Crystal & Space group & Functional & Density of states within about 0.2 eV of the Fermi energy [states/eV per atom] \\
\hline
orthorhombic SnTaGe2 & Pmc2_1 & AM05 & 0.527 \\